Simulation summary

r²SCAN+rVV10 gives Fe3Sb2O4Br4 in Cmce a calculated band gap of 0.93 eV.
DFT (r2SCAN) gives monoclinic CuZnF5 in No. 14 a volume of 11.5 Å³/atom.
DFT (r2SCAN) predicts that monoclinic Y4Ir2Pb5 in No. 10 has a density of 10.36 g/cm³, an energy above competing phases of 2 meV/atom, a cohesive energy of 4.71 eV/atom and a states at Fermi level of 0.43 per eV per atom.
DFT (r2SCAN) gives rhombohedral CrGeO2 in No. 166 a volume of 11.7 Å³/atom.
the study of a defect (r²SCAN, against HSE06's band edges) predicts that Pr on Ti's site in Zn2Ti3O8 in P63mc has a defect's formation energy in mid-gap, under the growth that favours it of 2.74 eV.
DFT (r2SCAN) gives triclinic CaGe2O5 a depth of the self-trapped hole's level of 2.08 eV and a hole self-trapping energy of 0.87 eV.
DFT (r2SCAN) predicts that orthorhombic CuSe in No. 63 has a magnetic moment of 0.00 μB/atom.
r²SCAN+rVV10 predicts that rhombohedral Th3AsN3 in No. 160 has a bulk modulus of 134 GPa.
the study of a defect (r²SCAN, against HSE06's band edges, with one trapped carrier's self-interaction removed) predicts that substitutional Pb on the Ta site (Pb_{Ta}) in rhombohedral Li2TaNbO6 in No. 146 has a defect's formation energy in mid-gap, under the growth that favours it of 1.71 eV.
r²SCAN, against HSE06's band edges predicts that interstitial Al (Al_{i}) in triclinic Sc4Hf3O12 in No. 2 has a defect's donor level, below the conduction-band bottom of 0.74 eV, a defect's acceptor level, above the valence-band top of 5.28 eV and a defect's deepest level, from the nearer band edge of 0.94 eV.
r²SCAN+U predicts that Li3UO4 in I4/mmm has a calculated least direct gap of 2.32 eV.
the study of adsorption in the RPA (on RPBE's orbitals and structures) gives a (001)-oriented orthorhombic WNi3 surface in No. 59 (sites: 2) an energy of CO on one atom less that at its best other site, in the RPA of -0.02 eV.
DFT (r2SCAN) gives Li3Nd3W2O12 in Ia-3d a shear modulus of 74 GPa and a Young's modulus of 188 GPa.
DFT (r2SCAN) gives tetragonal MnPd7Ge2 in No. 139 a magnetic moment of 0.00 μB/atom.
DFT (r2SCAN) gives trigonal Mo8Ru56O in No. 156 (nonmagnetic calculation) a volume of 13.7 Å³/atom.
DFT (r2SCAN) predicts that a (103)-oriented tetragonal DyPt2Ge2 surface in No. 139 has a surface energy of 0.78 J/m2.
r²SCAN+rVV10 predicts that Co2PdNb4Se12 in C2/m has a barrier to sliding of 3.30 meV/Å² and a barrier to sliding, at the harder gap if there are two of 3.30 meV/Å².
DFT (r2SCAN) gives a (103)-oriented orthorhombic DyFe5B2 surface in No. 71 an adsorption energy of F by r2SCAN of -2.069 eV.
DFT (r2SCAN) gives the neutral O vacancy (V_{O}) in monoclinic Er2Rh2Th2HfO12 in No. 12 (remark: 4f moments left out) a change of the net moment by a vacancy of 0.00 μB.
r²SCAN+rVV10 predicts that In3S4 in R-3m has a formation energy of -0.71 eV/atom.
When Co (β, fcc, Fm-3m) is measured, the formation enthalpy is 0.11 kcal/mol (298 K, relative to α hexagonal Co). r²SCAN+rVV10 predicts that fcc Co (nonmagnetic calculation) has a formation energy of 0.48 eV/atom.
DFT (r2SCAN) gives ZnSc3Zr5N8 in R3m (no spin) a density of 6.25 g/cm³, a cohesive energy of 6.19 eV/atom and a states at Fermi level of 0.333 per eV per atom.
DFT-PBEsol predicts that tetragonal Sc2Ni2Sn in No. 127 has a bulk modulus of 114 GPa.
PBE0 predicts that triclinic Mg3Al4Mo(HPO4)4(PO4)4·8H2O in No. 1 has a formation energy of -2.00 eV/atom.
DFT (r2SCAN) gives the (101) surface of ScFe4Al8 in I4/mmm a surface energy of 1.91 J/m2.
DFT (r2SCAN) gives a (001)-oriented monoclinic ZnSn2As3 surface in No. 9 a surface energy of 0.08 J/m2.
r²SCAN+rVV10 predicts that a (001)-oriented triclinic ordered Sb2Se0.75S2.25 surface in No. 2 has a semilocal electron affinity of 4.04 eV and a semilocal ionisation energy of 5.34 eV.
DFT (r2SCAN) predicts that tetragonal Sc4CoNi2 in No. 139 has a largest atomic moment of 1.35 μB, a magnetisation of 0.16 T, a size of the spin polarisation at Fermi level of 32 % and a lead of parallel spins over the best other order of 17 meV per magnetic atom.
DFT (r2SCAN) gives the (112) surface of CeAu2Al2 in P4/nmm a surface energy of 1.21 J/m2.
r²SCAN+rVV10 gives orthorhombic HfGeSe3 in No. 62 a calculated least direct gap of 0.98 eV.
DFT (r2SCAN) predicts that orthorhombic SrNd2BeO5 in No. 33 (remark: 4f levels left out) has a calculated band gap of 4.41 eV.
r²SCAN+U+rVV10 gives rhombohedral V3MoO6 in No. 146 a calculated least direct gap of 0.80 eV.